DFT results

formula & symmetry & case & theory & WF [eV] \\
\hline
Ba2ZrTaO6 & Fm-3m & (100) surface, ending in half a plane of Ba2O2 over ZrTaO4 & r2SCAN & 2.01 \\